* monoclinic Co1 I2 [C2, monoclinic]: r2SCAN+U max. atomic moment 2.59 μ_B, magnetization 0.00 T, energy of the lowest non-ferromagnetic order relative to the ferromagnetic state -27.3 meV per magnetic atom
* hexagonal Ba1 Fe2 O4 [P6322, hexagonal]: r2SCAN+U max. atomic moment 3.63 μ_B, magnetization 0.00 T, energy of the lowest non-ferromagnetic order relative to the ferromagnetic state -353 meV per magnetic atom; vs lab value: Ba1 Fe2 O4 (Cmc21): ordered moment 4.58 μB (for Fe)
* tetragonal Co3 Fe2 Rh1 Si2 [P-4m2, tetragonal]: r2SCAN+rVV10 max. atomic moment 3.17 μ_B, magnetization 1.49 T, absolute DOS spin polarization at E_F 13 %, energy of the lowest non-ferromagnetic order relative to the ferromagnetic state 69 meV per magnetic atom
* FeCoP [F-43m]: PBE max. atomic moment 2.76 μ_B, magnetization 1.16 T, absolute DOS spin polarization at E_F 7 %, energy of the lowest non-ferromagnetic order relative to the ferromagnetic state 73 meV per magnetic atom
* monoclinic Cl6 Cu1 Pd1 Tl2 [P21/m, monoclinic]: r2SCAN+rVV10 (remark: the magnetic order is undecided) max. atomic moment 0.57 μ_B, magnetization 0.05 T, energy of the lowest non-ferromagnetic order relative to the ferromagnetic state 0.0 meV per magnetic atom
* orthorhombic Bi3 Mn2 [Ibam, orthorhombic]: r2SCAN max. atomic moment 4.03 μ_B, magnetization 0.63 T, absolute DOS spin polarization at E_F 19 %, energy of the lowest non-ferromagnetic order relative to the ferromagnetic state 36.2 meV per magnetic atom
* tetragonal Bi2 Cr1 Li1 Ti4 [I4/mcm, tetragonal]: r2SCAN max. atomic moment 1.82 μ_B, magnetization 0.08 T, absolute DOS spin polarization at E_F 98 %, energy of the lowest non-ferromagnetic order relative to the ferromagnetic state 7 meV per magnetic atom
* monoclinic Co3 Mn1 S4 [Pm, monoclinic]: r2SCAN max. atomic moment 4.03 μ_B, magnetization 0.15 T
* TiOCl [Pmmn]: r2SCAN+rVV10 max. atomic moment 0.64 μ_B, magnetization 0.00 T, energy of the lowest non-ferromagnetic order relative to the ferromagnetic state -26 meV per magnetic atom
* La3Pt2Sn3 [Cmcm]: r2SCAN max. atomic moment 0.13 μ_B, magnetization 0.04 T, absolute DOS spin polarization at E_F 3 %
* tetragonal Cr1 Ni1 [P4/mmm, tetragonal]: PBE max. atomic moment 1.80 μ_B, magnetization 0.00 T, absolute DOS spin polarization at E_F 0.0 %, energy of the lowest non-ferromagnetic order relative to the ferromagnetic state -89 meV per magnetic atom
* Mn2FeH6 [Fm-3m]: r2SCAN max. atomic moment 3.96 μ_B, magnetization 0.00 T, energy of the lowest non-ferromagnetic order relative to the ferromagnetic state -181 meV per magnetic atom
* orthorhombic Cr1 Mn1 Na1 O4 [Imma, orthorhombic]: PBE max. atomic moment 2.50 μ_B, magnetization 0.00 T, energy of the lowest non-ferromagnetic order relative to the ferromagnetic state -19 meV per magnetic atom
* rhombohedral F6 Ni1 V1 [R-3, rhombohedral]: r2SCAN+U max. atomic moment 1.75 μ_B, magnetization 0.00 T, energy of the lowest non-ferromagnetic order relative to the ferromagnetic state -8.1 meV per magnetic atom
* monoclinic Fe5 Te8 Tl1 [P2, monoclinic]: r2SCAN+rVV10 (remark: the magnetic order is undecided) max. atomic moment 3.48 μ_B, magnetization 0.13 T, absolute DOS spin polarization at E_F 44 %, energy of the lowest non-ferromagnetic order relative to the ferromagnetic state -315.1 meV per magnetic atom
* spinel LiV2O4: r2SCAN+U max. atomic moment 1.20 μ_B, magnetization 0.50 T, absolute DOS spin polarization at E_F 100 %, energy of the lowest non-ferromagnetic order relative to the ferromagnetic state 11 meV per magnetic atom